Q: What does DFT (PBEsol) give for Na2TlPS4 (I-42m)?
A: The energy of formation is -0.72 eV/atom.

Task: estimate the DFT (r2SCAN) result for TiHf2V (F-43m) (remark: doubtful).
Answer: energy of formation 0.12 eV/atom

Q: What does rSCAN give for Ru2IrAg (Pmmm) (remark: doubtful: it includes the strain energy of another functional's geometry)?
A: The energy of formation is 0.38 eV/atom.

Q: What does SOGGA11 give for LaYS2 (P4/mmm)?
A: The energy of formation is -2.13 eV/atom.

Q: What does MACE-MPA-0 (machine-learned potential) give for Pb3SnSe3Te (R3m)?
A: The energy of formation is -0.50 eV/atom.

Task: estimate the PET-MAD-S 1.6 (machine-learned potential) result for SrZn2P4 (I4/mmm).
Answer: energy of formation -0.32 eV/atom

Q: What does MS2 give for Sr2Cu2CdO2S2 (I4/mmm) (remark: doubtful: it includes the strain energy of another functional's geometry)?
A: The energy of formation is -1.34 eV/atom.

Q: What does DFT (r2SCAN) give for HfSiC2 (P3m1)?
A: The energy of formation is -0.21 eV/atom.

Q: What does hybrid DFT (HSE06) give for ordered YAl0.5Ga0.5O3 (P2_1/c)?
A: The energy of formation is -3.16 eV/atom.

Task: estimate the SevenNet-0 (machine-learned potential) result for SrPb3O4 (I4mm) (remark: doubtful: it includes the strain energy of another functional's geometry).
Answer: energy of formation -1.47 eV/atom

Task: estimate the DFT-LDA result for AlNbO4 (P2/c) (remark: doubtful: it includes the strain energy of another functional's geometry).
Answer: energy of formation -3.26 eV/atom

Task: estimate the hybrid DFT (HSE06) result for Sn3C3Pb2 (R3m).
Answer: energy of formation 0.86 eV/atom

Q: What does DFT (PBEsol) give for CrCu3Te4 (P-43m)?
A: The energy of formation is -0.04 eV/atom.

Q: What does DFT (PBEsol) give for CaTlInBr3Cl (Cm)?
A: The energy of formation is -1.43 eV/atom.

Q: What does DFT-LDA give for W3Ge (P4/mmm) (remark: doubtful: it includes the strain energy of another functional's geometry)?
A: The energy of formation is 0.35 eV/atom.

Q: What does DFT (r2SCAN) give for YHfAs (P4/nmm)?
A: The energy of formation is -1.06 eV/atom.

Q: What does DFT (PBEsol) give for CaCuAgSi2 (I-4m2)?
A: The energy of formation is -0.37 eV/atom.

Task: estimate the DFT (r2SCAN) result for ZrPdAuZn (F-43m).
Answer: energy of formation -0.58 eV/atom

Task: estimate the DFT (PBEsol) result for ordered In0.5Al0.5GaS3 (Cm).
Answer: energy of formation -0.75 eV/atom

Q: What does hybrid DFT (HSE06) give for HgSb2 (I4_122)?
A: The energy of formation is 0.03 eV/atom.

Q: What does BEEF-vdW give for CsCuClBr (Cmcm)?
A: The energy of formation is -1.29 eV/atom.

Task: estimate the DFT (r2SCAN) result for Ti2SSe3 (P-3m1) (remark: doubtful: it includes the strain energy of another functional's geometry).
Answer: energy of formation -1.35 eV/atom

Q: What does PET-OMat-S (machine-learned potential) give for PbSi3Ge4 (Pm)?
A: The energy of formation is 0.14 eV/atom.

Q: What does hybrid DFT (HSE06) give for B5N2P2As (Cm)?
A: The energy of formation is -0.27 eV/atom.

Task: estimate the BEEF-vdW result for Ca2Mg2AgAu3Zn2 (C2).
Answer: energy of formation -0.48 eV/atom

Q: What does DFT-LDA give for LuScV2O8 (I-4m2)?
A: The energy of formation is -3.29 eV/atom.

Task: estimate the hybrid DFT (HSE06) result for PbGeSi3 (R3m).
Answer: energy of formation 0.26 eV/atom

Q: What does MACE-MPA-0 (machine-learned potential) give for La2NCl (R-3m)?
A: The energy of formation is -1.69 eV/atom.

Q: What does DFT (r2SCAN) give for TiIrCuAl (F-43m)?
A: The energy of formation is -0.72 eV/atom.

Q: What does DFT (r2SCAN) give for NaBaLaBr6 (P3)?
A: The energy of formation is -2.39 eV/atom.

Q: What does DFT-LDA give for GaAlSe3 (Cc) (remark: doubtful: it includes the strain energy of another functional's geometry)?
A: The energy of formation is -0.67 eV/atom.

Q: What does SCAN+rVV10 give for AuCoS2 (R-3m)?
A: The energy of formation is -0.55 eV/atom.